First-principles data

hexagonal Nb<sub>5</sub>Ge<sub>3</sub>, neutral O<sub>i</sub>, 32-atom simulation cell, Ge-rich chemical potentials
functional: DFT (PBEsol)
defect formation energy: -4.33 eV

Nb5WC3N3 (P3m1), neutral N vacancy (site 1 of 3), 48-atom cell, from the pure elements
functional: HSE06 hybrid DFT
remark: doubtful: it includes the strain energy of another functional's geometry
defect formation energy: 3.55 eV

ordered Hf<sub>0.5</sub>Zr<sub>0.5</sub>V<sub>2</sub> (F-43m, No. 216), neutral Vac<sub>V</sub>, pure-element reservoirs, 24-atom supercell
functional: r²SCAN+SOC
remark: doubtful: it includes the strain energy of another functional's geometry
defect formation energy: 1.99 eV

ordered InTe<sub>0.25</sub>Se<sub>0.375</sub>S<sub>0.375</sub> (Pm, No. 6), neutral V<sub>S</sub> (site 2 of 3), pure-element reservoirs, 32-atom supercell
functional: r²SCAN+D3(BJ)
defect formation energy: 2.97 eV

ordered NbW<sub>2.5</sub>Mo<sub>2.5</sub> (C2/m, No. 12), neutral V<sub>Nb</sub>, pure-element reservoirs, 36-atom supercell
functional: HSE06 hybrid DFT
remark: doubtful: it includes the strain energy of another functional's geometry
defect formation energy: 4.78 eV

ordered CdS<sub>0.875</sub>Se<sub>0.125</sub> (R3m, No. 160), neutral Cd<sub>i</sub>, pure-element reservoirs, 48-atom supercell
functional: MS0
remark: doubtful: it includes the strain energy of another functional's geometry
defect formation energy: 2.65 eV

IrIn<sub>2</sub>O<sub>6</sub> (Pnnm, No. 58), neutral F<sub>i</sub>, pure-element reservoirs, 36-atom supercell
functional: SOGGA
remark: doubtful: it includes the strain energy of another functional's geometry
defect formation energy: -0.47 eV

Ta2VW3 (P4/mmm), neutral W vacancy (14-fold site), 24-atom cell, from the pure elements
functional: DFT (PBEsol)
remark: doubtful
defect formation energy: 3.55 eV